Simulation summary

Within r²SCAN+rVV10, PbSnGe2Te6 in No. 149 (+1% biaxial strain in (0001), no Poisson relaxation) is found to have an average nearest-neighbour interatomic distance of 2.666 Å, a smallest first-neighbour distance of tellurium of 2.589 Å and a longest center-to-vertex distance in the Te coordination polyhedron of 2.589 Å.
Ba2GaO3Cl in P4/nmm (on the lattice of Ba2ScO3Cl) was studied in r2SCAN, where its average nearest-neighbour interatomic distance equals 2.359 Å and its average Ga-site bond length (5 nearest neighbors) equals 2.071 Å.
Within r2SCAN, Co2WTa3 in No. 42 (+1.5% biaxial strain in (001), no Poisson relaxation) is found to have an average nearest-neighbour interatomic distance of 2.564 Å, a smallest first-neighbour distance of tungsten of 2.618 Å and a longest center-to-vertex distance in the W coordination polyhedron of 3.269 Å.
Ga2Zr in No. 191 (shear strain of +3% between the [0001] and [11-20] directions) was studied in r2SCAN, where its average nearest-neighbour interatomic distance equals 2.558 Å, its smallest first-neighbour distance of gallium equals 2.361 Å and its longest center-to-vertex distance in the Ga coordination polyhedron equals 2.362 Å.
GaMnGe in No. 129 (shear strain of +1.5% between the [110] and [001] directions) was studied in r2SCAN, where its average nearest-neighbour interatomic distance equals 2.523 Å, its smallest first-neighbour distance of manganese equals 2.597 Å and its longest center-to-vertex distance in the Mn coordination polyhedron equals 2.839 Å.
IrRbSe2 in No. 160 (constrained to the KIrSe2 lattice) was studied in r2SCAN, where its average nearest-neighbour interatomic distance equals 2.700 Å and its average Rb-site bond length (16 nearest neighbors) equals 3.686 Å.
Nb2Fe3Sn2 in R3m (on the lattice of Nb2Ru3Sn2) was studied in r2SCAN, where its average nearest-neighbour interatomic distance equals 2.681 Å and its average distance from the Fe site to its first coordination shell equals 2.843 Å.
Sn5S4Se in R-3m (on the lattice of Pb5S4Se) was studied in r2SCAN, where its average nearest-neighbour interatomic distance equals 3.000 Å and its average Sn-site bond length (6 nearest neighbors) equals 3.007 Å.
OsMn2Si in No. 47 (+2.4% biaxial strain in (100), no Poisson relaxation) was studied in PBEsol (remark: doubtful), where its average nearest-neighbour interatomic distance equals 2.516 Å, its smallest first-neighbour distance of osmium equals 2.516 Å and its longest center-to-vertex distance in the Os coordination polyhedron equals 2.552 Å.
Within r2SCAN, Sc9Hf2Zr in Immm (-2.25% uniaxial strain along [010], other dimensions held) is found to have an average nearest-neighbour interatomic distance of 3.182 Å, a smallest first-neighbour distance of hafnium of 3.187 Å and a longest center-to-vertex distance in the Hf coordination polyhedron of 3.257 Å.
Within PBEsol, Zn2CaP2 in No. 164 (+3% biaxial strain in (0001), no Poisson relaxation) is found to have an average nearest-neighbour interatomic distance of 2.566 Å, a smallest first-neighbour distance of zinc of 2.468 Å and a longest center-to-vertex distance in the Zn coordination polyhedron of 2.504 Å.
Within r2SCAN, BaZnSnSi2 in I-4m2 (on the lattice of BaZnAlSi2) is found to have an average nearest-neighbour interatomic distance of 2.708 Å and an average Sn-site bond length (4 nearest neighbors) of 2.630 Å.
TiAlSi in P-62m (on the lattice of ScAlSi) was studied in r2SCAN, where its average nearest-neighbour interatomic distance equals 2.575 Å and its average Ti-site bond length (11 nearest neighbors) equals 2.929 Å.
AuCs2Br in No. 63 (constrained to the Cs2AuCl lattice) was studied in r2SCAN, where its average nearest-neighbour interatomic distance equals 3.395 Å and its average Br-site bond length (6 nearest neighbors) equals 3.543 Å.
Within r2SCAN, Ba4SSe3 in Cmmm (+2.4% biaxial strain in the (100) plane, other dimensions held) is found to have an average nearest-neighbour interatomic distance of 3.328 Å, a smallest first-neighbour distance of barium of 3.302 Å and a longest center-to-vertex distance in the Ba coordination polyhedron of 3.411 Å.
In3SiCN3 in No. 6 (constrained to the Ga3SiCN3 lattice) was studied in r2SCAN, where its average nearest-neighbour interatomic distance equals 1.841 Å and its average In-site bond length (4 nearest neighbors) equals 2.012 Å.
Within r2SCAN, PdPt2Si in No. 69 (constrained to the Pt2PdAl lattice) is found to have an average nearest-neighbour interatomic distance of 2.498 Å and an average Si-site bond length (12 nearest neighbors) of 2.765 Å.
PbCa4Te5 in No. 139 (shear strain of +1.8% between the [100] and [001] directions) was studied in HSE06, where its average nearest-neighbour interatomic distance equals 3.191 Å, its smallest first-neighbour distance of calcium equals 3.180 Å and its longest center-to-vertex distance in the Ca coordination polyhedron equals 3.225 Å.
KLi2As in R-3m (on the lattice of KLi2P) was studied in PBEsol, where its average nearest-neighbour interatomic distance equals 2.654 Å and its average As-site bond length (6 nearest neighbors) equals 2.502 Å.
Within r2SCAN, ordered In0.125Ga0.625Al0.25P in No. 160 (constrained to the InGa5Al2As8 lattice) is found to have an average nearest-neighbour interatomic distance of 2.459 Å and an average P-site bond length (4 nearest neighbors) of 2.481 Å.
Within r2SCAN, ZnMg2O3 in No. 71 (shear strain of +1.2% between the [010] and [100] directions) is found to have an average nearest-neighbour interatomic distance of 2.096 Å, a smallest first-neighbour distance of oxygen of 2.089 Å and a longest center-to-vertex distance in the O coordination polyhedron of 2.141 Å.
Within r2SCAN, Ti3Ta2C2N3 in No. 156 (constrained to the Ta2Mo3C2N3 lattice) is found to have an average nearest-neighbour interatomic distance of 2.191 Å and an average Ti-site bond length (6 nearest neighbors) of 2.193 Å.
InAuNi2 in No. 123 (constrained to the Pd2AuIn lattice) was studied in r2SCAN, where its average nearest-neighbour interatomic distance equals 2.836 Å and its average Ni-site bond length (12 nearest neighbors) equals 2.867 Å.
Within r²SCAN+D3(BJ), Hf2SnS2Se4 in P3m1 (+3% biaxial strain in the (0001) plane, other dimensions held) is found to have an average nearest-neighbour interatomic distance of 2.655 Å, a smallest first-neighbour distance of tin of 2.628 Å and a longest center-to-vertex distance in the Sn coordination polyhedron of 2.713 Å.